First-principles data

FeBaTeO6 [P312], start: r²SCAN+U | spin-polarised G0W0@r²SCAN+U (with r²SCAN+U's spin-orbit coupling added) | lowest unoccupied d level relative to the conduction band minimum from G₀W₀ on top of r²SCAN+U including spin-orbit coupling 1.15 eV